Simulation summary

1. tetragonal intermetallic CoRh4Al5 (space group P4/m): PBEsol ΔHf -1.0 eV per atom
2. Sb4SeS (space group P-3m1): rev-vdW-DF2 ΔHf -0.1 eV per atom
3. hexagonal Pd6SnGeSi (space group P-6): MACE-MPA-0 (machine-learned potential) ΔHf -0.6 eV per atom
4. orthorhombic cadmium cobaltite (space group Pmmn): r2SCAN ΔHf -1.3 eV per atom
5. monoclinic Co3NiGeSi3 (space group Pm): r2SCAN (remark: doubtful: it includes the strain energy of another functional's geometry) ΔHf -0.4 eV per atom
6. tetragonal intermetallic Au2Cu2InAg (space group I4mm): MACE-MPA-0 (machine-learned potential) ΔHf 0.0 eV per atom
7. orthorhombic intermetallic Mn2FePtNi4 (space group Pmm2): PBE (remark: doubtful: it includes the strain energy of another functional's geometry) ΔHf -0.1 eV per atom
8. tetragonal KH2N (space group P4_2/ncm): MACE-MPA-0+D3(BJ) (machine-learned potential) ΔHf -0.5 eV per atom [expt.: KH2N (P21/m): formation enthalpy = -28.3 kcal/mol, or -0.307 eV/atom (298 K)]
9. HfMo2CN2 (space group P3m1): LAK ΔHf -0.6 eV per atom
10. CuAlO2 (space group R3m): SevenNet-l3i5 (machine-learned potential) ΔHf -1.6 eV per atom
11. tetragonal CuBiO2 (copper bismuth oxide) (space group P4mm): PBE ΔHf -0.7 eV per atom
12. cubic Ta4Cr2B (tantalum chromium boride) (space group Fd-3m): PBE ΔHf -0.1 eV per atom
13. tetragonal Hf2TiN3 (hafnium titanium nitride) (space group I4/mmm): PBE ΔHf -1.7 eV per atom
14. SnSi4Ge5 (space group Imm2): MACE-MPA-0 (machine-learned potential) ΔHf 0.1 eV per atom
15. BiI3 (space group P-3): PBE+D3(BJ) ΔHf -0.8 eV per atom [expt.: BiI3 (R-3): formation enthalpy = -150 kJ/mol (298 K)]
16. tetragonal Sc3In2N5 (scandium indium nitride) (space group I4/mmm): r2SCAN (remark: doubtful: it includes the strain energy of another functional's geometry) ΔHf -1.3 eV per atom